Simulation summary

H-terminated Si(001)-(2×1) with one subsurface Ge atom directly below the reaction site, reaction SiCl2(g) + H* → SiHCl2* (insertion in a surface bond) at a surface Si atom, 2.36 nm² cell; transition-state theory on HSE06-D3(BJ)//r2SCAN+rVV10 (remark: not checked against measurements); log10 k (s⁻¹) for barrier crossing from the adsorbed state, 800 °C 8.8; log10 k (s⁻¹) for barrier crossing from the adsorbed state, 1000 °C 9.3
amorphous InGaZnO4 (cooled at 270 K/ps), In atom (with a share of the trapped electrons; neighbours O at 2.08, 2.14, 2.26, 2.31 and 2.51 Å; nearest metal Zn at 2.89 Å; 1.88 Å from the defect) at an O vacancy (charge 0; the missing O was bonded to 2 In and 2 Zn; nearest metals Zn at 1.5 Å, Zn at 1.9 Å, In at 1.9 Å, In at 2.4 Å and Ga at 3.5 Å); r2SCAN meta-GGA (remark: a learned potential made the glass); gain ΔNs in sphere-integrated s-state occupation, referenced to the same atom in the defect-free system 0.06
SiCl(ads) on CO-precovered Rh(111) with a CO areal density of 7.9 × 10^14 cm⁻², 1.01 nm² cell; optB88-vdW//rev-vdW-DF2 (remark: the same calculation in rev-vdW-DF2 missed its lab check on clean surfaces); formation energy taking SiH₄(g), HCl(g) and H₂(g) as reference states -2.40 eV; coverage-induced change in adsorption energy from the clean surface (positive if weaker) 0.40 eV
tetragonal (P42/nmc) ZrO₂ doped with 12.5 at.% Ti (cation basis), clamped to the polar phase's (111) plane at +2% biaxial strain, in its own lowest orientation, one quasi-random Zr28Ti4O64 cell; DFT-LDA (remark: not checked against measurements; the tetragonal cell is distorted, and is tetragonal only on average); mean electronic dielectric constant 5.67
clean (110) surface of RuAl, reacted H2S (split into S (on Al and Ru) and 2 × H (on Ru)), coverage 1.00 per nm²; r2SCAN on r2SCAN+rVV10 geometries (remark: other products may be lower); Φ_(surface+adsorbate) 4.91 eV
BF(ads) → B(ads) + F(ads) on Mo(321) with 23.4 B atoms per nm² preadsorbed, 1.11 nm² cell; r2SCAN+rVV10//rev-vdW-DF2 (remark: not checked against measurements; the surface itself rearranges; the layer rearranges into a lower form than its reference; the layer has a lower arrangement that the search missed); reaction energy for separately adsorbed reactants and products 0.61 eV
HfSiO4 (I41/amd), interstitial Ga, in the lowest form on its migration path; r2SCAN meta-GGA (remark: not checked against measurements); minimum principal component of the elastic dipole tensor, charge state +3, Fermi level at the valence band maximum (positive for expansion) 12.1 eV; intermediate principal value of the elastic dipole tensor (positive = expansive) for charge state +3, Fermi level at the VBM 12.9 eV; highest principal component of the elastic dipole tensor, P_max (charge state +3, Fermi level at the valence band maximum, positive for expansion of the host) 22.8 eV
Si-Si bond cleavage in Si(OH)₃-SiH₃ (a cluster model of silicon) by HF in aqueous solution, 4 further explicit waters, etchant at 1 mol/L, associative path; r2SCAN-D4/SMD//B3LYP-D4 (remark: this method missed its lab check); G_rel of the product complex (25 °C, reference: infinitely separated reactants) -111.5 kJ/mol